Computed values

## Si-N bond breaking by HF2⁻(aq) in SiCN modeled as a SiF3-N(CH3)SiH3 cluster, 3 added explicit waters, c(etchant) = 1 mol/L, along the associative path
ωB97M-V/C-PCM//B3LYP-D4 results
remark: this method missed its lab check
Gibbs energy of the third intermediate relative to the separated reactants (adduct, 25 °C): -59.0 kJ/mol
Gibbs energy of the fourth transition state relative to the separated reactants (Si-N breaks and H transfer, 25 °C): -32.5 kJ/mol
Gibbs energy of the product complex relative to the separated reactants (25 °C): -59.5 kJ/mol